We ran r²SCAN on La8CuGa2 (space group #12) and found that its unscreened Drude plasma energy is 2.22 eV, its lowest unscreened intraband plasma energy over electric-field directions is 1.83 eV, its lowest bulk plasmon energy is 10.97 eV, its −ε′/ε″ (633 nm) is 0.36, its solar absorptance of an opaque sample is 34 % and its luminous transmittance T_lum for a 10 nm thin film is 19 %.
When Rh2Ge (space group Pnma) is calculated with r²SCAN, the unscreened Drude plasma energy is 3.01 eV, the −ε′/ε″ (633 nm) is 0.16, the solar absorptance of an opaque sample is 39 %, the luminous transmittance T_lum for a 10 nm thin film is 22 % and the mean imaginary dielectric constant ε₂ due to interband transitions at wavelengths of 800 to 2500 nm is 45.